DFT results

We ran SG4 on the (001) surface of Pd8Al in I4/mmm (5.8 Å film) (remark: doubtful: it includes the strain energy of another functional's geometry) and found that its surface energy is 1.98 J/m^2.
When the Y4C2Te (11-20) surface in R-3m, rhombohedral (9.2 Å thick) is calculated with r2SCAN+SOC (remark: doubtful: it includes the strain energy of another functional's geometry), the surface energy is 1.11 J/m^2.
When the ZrNiGe (100) surface in Pnma, orthorhombic (6.5 Å thick) is calculated with GAM (remark: doubtful: it includes the strain energy of another functional's geometry), the surface energy is 2.36 J/m^2.
We ran DFT-r2SCAN on the (001) surface of PtAu8 in I4/mmm (6.1 Å film) and found that its surface energy is 1.18 J/m^2.
We ran PET-MAD-S 1.6 (machine-learned potential) on the (110) surface of Zr6C5 in C2/m (9.5 Å film) and found that its surface energy is 2.60 J/m^2.
We ran DFT-PBEsol on the ScAl2 (10-10) surface in P6_3/mmc, hexagonal (9.2 Å thick) and found that its surface energy is 1.47 J/m^2.
When the Zr2ZnAl (100) surface in I4/mmm, tetragonal (8.6 Å thick) is calculated with DFT-r2SCAN, the surface energy is 1.66 J/m^2.
When the SrZn2F6 (010) surface in C2/m, monoclinic (8.0 Å thick) is calculated with N12 (remark: doubtful: it includes the strain energy of another functional's geometry), the surface energy is 0.38 J/m^2.